formula & symmetry & method & remark & result \\
\hline
SbAsSe$_{3}$ & Pnma, #62 & r2SCAN+rVV10 with HSE06 band edges & - & p-type pinning energy E$_{pin}$(p) − E$_{VBM}$ 0.01 eV; depth of the n-type pinning level below E$_{C}$ 0.16 eV \\
Ag$_{2}$GeTe$_{2}$S & Cmc2$_{1}$, #36 & r2SCAN+rVV10 with HSE06 band edges & - & p-type pinning energy E$_{pin}$(p) − E$_{VBM}$ -0.23 eV \\
Cu$_{2}$MgSiSe$_{4}$ & Pmn2$_{1}$, #31 & r2SCAN with HSE06 band edges & - & p-type pinning energy E$_{pin}$(p) − E$_{VBM}$ 0.09 eV; depth of the n-type pinning level below E$_{C}$ 1.26 eV \\
BaSi4O9 & P-6c2 & r2SCAN with HSE06 band edges & only lower bounds & p-type pinning energy E$_{pin}$(p) − E$_{VBM}$ 0.52 eV; depth of the n-type pinning level below E$_{C}$ 0.67 eV \\
NaW2O5(AsO4) & P212121 & r2SCAN with HSE06 band edges & - & p-type pinning energy E$_{pin}$(p) − E$_{VBM}$ 2.49 eV \\
ZnBeSi2N4 & I-4 & r2SCAN with HSE06 band edges & - & p-type pinning energy E$_{pin}$(p) − E$_{VBM}$ 2.02 eV; depth of the n-type pinning level below E$_{C}$ 0.55 eV \\
AgNO$_{3}$ (lunar caustic) & R3c, #161 & r2SCAN with HSE06 band edges & only lower bounds & p-type pinning energy E$_{pin}$(p) − E$_{VBM}$ 0.22 eV; depth of the n-type pinning level below E$_{C}$ 1.54 eV \\
ilmenite zinc tin trioxide & - & r2SCAN with HSE06 band edges & - & p-type pinning energy E$_{pin}$(p) − E$_{VBM}$ 2.01 eV; depth of the n-type pinning level below E$_{C}$ -0.65 eV \\
MgGeN$_{2}$ (magnesium germanium nitride) & Cm, #8 & r2SCAN with HSE06 band edges & - & p-type pinning energy E$_{pin}$(p) − E$_{VBM}$ 0.87 eV; depth of the n-type pinning level below E$_{C}$ 0.42 eV \\
MgCdSn$_{2}$As$_{4}$ & I-4, #82 & r2SCAN+rVV10 with HSE06 band edges & - & p-type pinning energy E$_{pin}$(p) − E$_{VBM}$ 0.23 eV; depth of the n-type pinning level below E$_{C}$ -0.46 eV \\
Al$_{11}$O$_{15}$N & P1, #1 & r2SCAN with HSE06 band edges & - & p-type pinning energy E$_{pin}$(p) − E$_{VBM}$ 3.21 eV; depth of the n-type pinning level below E$_{C}$ 1.54 eV \\
hexagonal tungsten bronze-type aluminum trifluoride & - & r2SCAN with HSE06 band edges & only lower bounds & p-type pinning energy E$_{pin}$(p) − E$_{VBM}$ -0.02 eV \\
beta-Cs$_{2}$I$_{4}$O$_{11}$ & - & r2SCAN with HSE06 band edges & - & p-type pinning energy E$_{pin}$(p) − E$_{VBM}$ 1.25 eV; depth of the n-type pinning level below E$_{C}$ 1.69 eV \\
fibrous red elemental phosphorus & - & r2SCAN+rVV10 with HSE06 band edges & - & p-type pinning energy E$_{pin}$(p) − E$_{VBM}$ -0.18 eV; depth of the n-type pinning level below E$_{C}$ -0.01 eV \\
V$_{2}$O$_{5}$ (vanadia) & Cc, #9 & r2SCAN with HSE06 band edges & only lower bounds & p-type pinning energy E$_{pin}$(p) − E$_{VBM}$ 2.00 eV; depth of the n-type pinning level below E$_{C}$ -0.46 eV \\
C21H14BrClN2 & P-1 & r2SCAN+rVV10 with HSE06 band edges & - & p-type pinning energy E$_{pin}$(p) − E$_{VBM}$ 1.04 eV; depth of the n-type pinning level below E$_{C}$ 2.04 eV \\
Tb$_{3}$CuSnS$_{7}$ & P6$_{3}$, #173 & r2SCAN with HSE06 band edges & - & p-type pinning energy E$_{pin}$(p) − E$_{VBM}$ 0.43 eV; depth of the n-type pinning level below E$_{C}$ 0.82 eV \\
BaS$_{2}$ (barium disulfide) & C2/c, #15 & r2SCAN+rVV10 with HSE06 band edges & only lower bounds & p-type pinning energy E$_{pin}$(p) − E$_{VBM}$ -0.32 eV; depth of the n-type pinning level below E$_{C}$ 0.61 eV \\
BaHfN$_{2}$ & P4/nmm, #129 & r2SCAN with HSE06 band edges & - & p-type pinning energy E$_{pin}$(p) − E$_{VBM}$ 0.30 eV; depth of the n-type pinning level below E$_{C}$ -0.91 eV \\
ordered W$_{0.5}$Mo$_{0.5}$S$_{2}$ & Cmm2, #35 & r2SCAN+rVV10 with HSE06 band edges & only lower bounds & p-type pinning energy E$_{pin}$(p) − E$_{VBM}$ -1.87 eV; depth of the n-type pinning level below E$_{C}$ -0.83 eV \\
AgGa$_{2}$AsSe$_{2}$ & I-4m2, #119 & r2SCAN+rVV10 with HSE06 band edges & - & p-type pinning energy E$_{pin}$(p) − E$_{VBM}$ 0.05 eV; depth of the n-type pinning level below E$_{C}$ 0.18 eV \\
Li7TaO6 & R3 & r2SCAN with HSE06 band edges & - & p-type pinning energy E$_{pin}$(p) − E$_{VBM}$ 2.24 eV; depth of the n-type pinning level below E$_{C}$ 1.37 eV \\
Sr$_{3}$Al$_{2}$As$_{4}$ & C2/c, #15 & r2SCAN+rVV10 with HSE06 band edges & - & p-type pinning energy E$_{pin}$(p) − E$_{VBM}$ -0.43 eV; depth of the n-type pinning level below E$_{C}$ -0.01 eV \\
inverse perovskite Ca$_{3}$SnO & - & r2SCAN with HSE06 band edges & - & p-type pinning energy E$_{pin}$(p) − E$_{VBM}$ -1.34 eV; depth of the n-type pinning level below E$_{C}$ -0.60 eV \\
Ca5Bi3F & I4/mcm & r2SCAN+rVV10 with HSE06 band edges & - & p-type pinning energy E$_{pin}$(p) − E$_{VBM}$ -0.95 eV; depth of the n-type pinning level below E$_{C}$ -0.61 eV \\
orthorhombic lanthanum disulphide & - & r2SCAN with HSE06 band edges & - & p-type pinning energy E$_{pin}$(p) − E$_{VBM}$ -0.19 eV; depth of the n-type pinning level below E$_{C}$ -0.19 eV \\
PdSe$_{2}$ (palladium diselenide) & P2$_{1}$/c, #14 & r2SCAN+rVV10 with HSE06 band edges & - & p-type pinning energy E$_{pin}$(p) − E$_{VBM}$ -1.14 eV; depth of the n-type pinning level below E$_{C}$ -0.31 eV \\
Sn3GeO8 & Immm & r2SCAN with HSE06 band edges & - & p-type pinning energy E$_{pin}$(p) − E$_{VBM}$ 0.79 eV; depth of the n-type pinning level below E$_{C}$ -2.13 eV \\
BaIn$_{2}$Se$_{4}$ & Fddd, #70 & r2SCAN+rVV10 with HSE06 band edges & - & p-type pinning energy E$_{pin}$(p) − E$_{VBM}$ 0.09 eV; depth of the n-type pinning level below E$_{C}$ 0.00 eV \\
Mg$_{4}$Sb$_{2}$O$_{9}$ & P-3c1, #165 & r2SCAN with HSE06 band edges & - & p-type pinning energy E$_{pin}$(p) − E$_{VBM}$ 1.74 eV; depth of the n-type pinning level below E$_{C}$ 0.09 eV \\
MgZrIrIn & F-43m & r2SCAN with HSE06 band edges & - & p-type pinning energy E$_{pin}$(p) − E$_{VBM}$ -0.21 eV; depth of the n-type pinning level below E$_{C}$ 0.82 eV \\
alpha-phosphorus(V) nitride & C2/c, #15 & r2SCAN with HSE06 band edges & - & p-type pinning energy E$_{pin}$(p) − E$_{VBM}$ 0.10 eV; depth of the n-type pinning level below E$_{C}$ 0.95 eV \\